{"formula": "CaCN2", "sg": "R-3m", "xc": "HSE06", "magnetic moment [μB per atom]": 0.00}
{"formula": "NaCl-type tin(II) telluride", "xc": "r2SCAN+rVV10", "magnetic moment [μB per atom]": 0.00}
{"formula": "CaV₄O₁₀", "sg": "P1̄", "xc": "r2SCAN+U", "magnetic moment [μB per atom]": 0.00}
{"formula": "Mn₂Co", "sg": "Cmcm", "xc": "r2SCAN", "magnetic moment [μB per atom]": 0.00}